Calculated properties

SiS2 in Pna21, (100) surface, 11.7 Å film | DFT (PBEsol) | surface energy γ 0.66 J m-2
Al1 As2 In3 Sb2 in Pmm2, neutral vacancy on the Al sublattice, 32-site supercell | DFT (PBEsol) | calculated HOMO-LUMO gap 0.000 eV
Ga1 Hg1 I1 Te1, nanosheet | SCAN+rVV10 (remark: doubtful) | CBM depth below vacuum 3.95 eV
Co4 Fe5 Pd1 in P4/m, (101)-oriented surface, film 10.4 angstroms in thickness | DFT (r2SCAN) | surface energy γ 2.52 J m-2
Se2 Te5 Zn7 in Cm, Br dopant on a Te site (site 5 of 5), on 1 of 15 sublattice sites | DFT (LDA) (remark: doubtful: it includes the strain energy of another functional's geometry) | substitution energy E_sub 0.58 eV
Ag5 F6 in C2/m, neutral vacancy on the Ag sublattice (site 2 of 3), 33-site supercell | DFT (PBEsol) | near-Fermi-level density of states (DOS, window half-width ≈ 0.4 eV) 0.483 states/eV per atom
ordered Sn0.0625Ge0.0625Si0.875 in Cm, neutral vacancy on the Si sublattice (site 13 of 14), relative to the pure elements, supercell of 48 atoms | DFT (LDA) (remark: doubtful: it includes the strain energy of another functional's geometry) | defect formation enthalpy ΔHf 3.21 eV
As2 Be1 K2 Rb2 in R-3m, (11-20)-oriented surface, film 8.5 angstroms in thickness | hybrid DFT (HSE06) | CBM depth below vacuum 2.24 eV
Pd2GeSi in P4mm, Ag substituting for Pd (10-fold site), 1 in 16 | DFT (r2SCAN) | substitution energy E_sub 1.93 eV
Cs2TlTiCl6 in Fm-3m | DFT (PBEsol) | highest spin moment of any atom 0.821 μB
C1 Hf2 Tl1 in P63/mmc, (10-10)-oriented surface, film 11.5 angstroms in thickness | DFT (PBEsol) | near-Fermi-level density of states (DOS, window half-width ≈ 0.2 eV) 0.514 states/eV per atom
UCuSb2 in P4/nmm, (101) surface, 11.7 Å film | DFT (PBEsol) | surface energy γ 1.06 J m-2